mBJ run on RhPSe [P213] finished: 50th-percentile optical transition energy = 3.559 eV
DFT-HSE06 run on SnTi3 [Pm-3m, no. 221], substitutional K on the Ti site, 1 in 24 finished: energy of substitution = 4.0 eV